First-principles data

crystal  case  method  remark  ¹⁷O NMR quadrupolar coupling parameter C_Q [MHz]
InGaZnO<sub>4</sub> in a low-density amorphous state at 4.75 g/cm³  O atom (bonded to 3 Ga; 3.64 Å from the defect) at interstitial H (charge +1; as a hydroxyl; nearest metals Ga at 2.5 Å, Ga at 2.7 Å, In at 2.8 Å, Ga at 3.3 Å and Ga at 3.9 Å)  HSE06 on r2SCAN geometries  such values missed their lab check; a learned potential made the glass; includes a lasting rearrangement of the glass  6.00